When CsHgBiF6 (#143) is calculated with r2SCAN, the formation energy is -2.3 eV per atom. We ran r2SCAN on Mg3W2N6 (#139) and found that its formation energy is -0.6 eV per atom. We ran MS-PBEl on Hf3ZrV2N6 (#187) and found that its formation energy is -1.3 eV per atom. When BaAgAsSe3 (P21/m) is calculated with r2SCAN, the formation energy is -0.8 eV per atom.